Simulation summary

r²SCAN run on ferroelectric TaLiO3, uniaxially strained by -3% along [0001] finished: lowest optical phonon frequency at Γ (imaginary shown as negative) = 142.7 1/cm, average κL at room temperature = 7.283 W/m-K, phonon thermal conductivity perpendicular to the c-axis at room temperature = 6.481 W/m-K, c-axis κ_lat at room temperature = 8.888 W/m-K, average lattice thermal conductivity of the isotopically pure crystal at room temperature = 7.302 W/m-K [measured: unstrained TaLiO3 (R3c): thermal conductivity = 4.4 W/(m K) (298 K), thermal conductivity = 4.04 W/(m K) (single crystal, manufacturer's value), thermal conductivity = 4.2 W/(m K) (single crystal)]
MACE-MPA-0 (machine-learned potential) run on orthorhombic Co2Mn2YLaP4 (C222) finished: cell volume per atom = 14.8 A^3/atom
HSE run on monoclinic NiPdAg3 (P2/m), under 8 GPa pressure finished: electronic density of states near the Fermi level (within about 0.2 eV) = 0.240 states/eV per atom
r2SCAN+D3(BJ) run on trigonal Ti3S2Se4 (P3m1), +1% (0001) biaxial strain, out-of-plane dimension fixed (remark: without LO-TO splitting) finished: ω_max(Γ) = 357 1/cm
PET-OMAD-S (machine-learned potential) run on hexagonal AlScSi (P-62m) finished: stiffness matrix element C44 = 61.18 GPa, Poisson's ratio νH in the Hill approximation = 0.272, vL (polycrystal) = 7.019 km s⁻¹, vt (polycrystal) = 3.929 km s⁻¹, θD from elastic constants = 508.7 K
SevenNet-0 (machine-learned potential) run on tetragonal Al4Ni3Fe (P4/mmm) finished: formation energy from the elements = -0.62 eV atom⁻¹
GGA-PBEsol run on trigonal In2AgAuCo (P3m1) (remark: without LO-TO splitting) finished: ω_max(Γ) = 199 1/cm
HSE run on orthorhombic ordered SrScIn0.5Ga0.5 (Imma) finished: formation energy from the elements = -0.42 eV atom⁻¹